Crystal	Case	Theory	Remark	Result
amorphous InGaZnO4	Ga atom (neighbours O at 1.89, 1.94, 1.97 and 1.97 Å; H at 1.69 Å; nearest metal In at 3.00 Å; 1.69 Å from the defect) at an O vacancy holding one H (charge +1; as H on metal; the missing O was bonded to 2 In, 1 Ga and 1 Zn; nearest metals Ga at 2.0 Å, In at 2.3 Å, Zn at 2.3 Å, In at 2.4 Å and Zn at 3.3 Å)	LAK on r2SCAN geometries	such values missed their lab check; a learned potential made the glass	gallium-71 quadrupolar coupling C_Q -7.8 MHz; asymmetry ηQ of the quadrupole coupling tensor 0.73
amorphous-phase Ga₂O₃	Ga atom (bonded to 4 O; 3.79 Å from the defect) at an O vacancy holding one H (charge +1; as H on metal; the missing O was bonded to 3 Ga; nearest metals Ga at 1.8 Å, Ga at 1.9 Å, Ga at 2.4 Å, Ga at 3.3 Å and Ga at 3.6 Å)	HSE06 on r2SCAN geometries	such values missed their lab check; a learned potential made the glass; the sign means little, as η is near 1	gallium-71 quadrupolar coupling C_Q 19.9 MHz
amorphous In-Ga-Zn oxide (In:Ga:Zn = 2:1:1)	Ga atom (bonded to 5 O at 1.83 to 2.00 Å), defect-free, quenched sample 4	r2SCAN with semicore states	such values missed their lab check; a learned potential made the glass; the sign means little, as η is near 1	gallium-71 quadrupolar coupling C_Q 13.2 MHz
amorphous In-Ga-Zn-O (In:Ga:Zn = 1:3:2)	Ga atom (bonded to 5 O; 3.92 Å from the defect) at an O vacancy holding two H (charge 0; as two H on metals; the missing O was bonded to 2 Ga and 1 Zn; nearest metals Ga at 1.9 Å, Ga at 2.0 Å, Zn at 2.2 Å, Ga at 3.1 Å and Ga at 3.2 Å)	LAK on r2SCAN geometries	such values missed their lab check; a learned potential made the glass	gallium-71 quadrupolar coupling C_Q 11.6 MHz